MgSn4Te5 (space group R-3m)
functional: PET-MAD-S 1.6 (machine-learned potential)
V/N: 31.3 Å^3/atom